| compound | symmetry | method | remark | mean electron effective mass [electron masses] |
|---|---|---|---|---|
| Sr2SnO3Se | Ama2 | r2SCAN meta-GGA | - | 0.36 |
| SnSi₅C₆ | Pmm2 | r2SCAN meta-GGA | - | 0.29 |
| BiN₂F₅ | Immm | HSE06+D3(BJ) | - | 1.40 |
| Pb5SnTe6 | C2/m | SCAN | doubtful | 0.13 |
| Cs₆OPo₂ | P3̄m1 | rev-vdW-DF2 | - | 0.24 |
| Rb₂CsTeF | P4/mmm | DFT-LDA | - | 0.24 |
| Zn₃CdSi₂O₈ | R3̄m | AM05 | - | 0.30 |
| ZrLiKF₆ | P312 | HSE06 hybrid DFT | doubtful | 7.38 |
| Sn₂Ge₂STe₃ | Pm | r²SCAN+rVV10 | - | 0.20 |
| NaAg3ZrSe4 | P-43m | optB88-vdW | - | 0.25 |
| Al₅GaP₅As | Cm | WC | doubtful | 0.32 |
| PbOsTaLi | F4̄3m | DFT (PBEsol) | - | 0.47 |